Calculated properties

crystal & system & functional & remark & total binding energy of the two coadsorbed reactants relative to the free molecules and surface (negative if bound) [eV] & energy of the separated products relative to the separated reactants for the best site found [eV] \\
\hline
a-SiO$_{2}$ with a surface Si-CH$_{3}$ concentration of 4.1 × 10¹⁴ cm⁻² & etch step (*O)3Si(CH3) + HF(g) + NH3(g) → (*O)2SiF(CH3) + *OH + NH3(g) (HF breaking the Si-O back bond, with NH3 as the proton's relay), initial coordination shell of the reacting Si: 3 O at 1.61, 1.64 and 1.66 Å plus 1 C at 1.84 Å, scissile bond 1.66 Å, supercell area 1.45 nm² & rev-vdW-DF2//r²SCAN+rVV10 & not checked against measurements; one patch of a glass that a learned potential made; one site of one small amorphous model & -1.20 & -1.82 \\